{"formula": "Sc3InY2N6", "sg": "P3m1", "xc": "DFT (LDA)", "calculated E_gap [eV]": 0.36}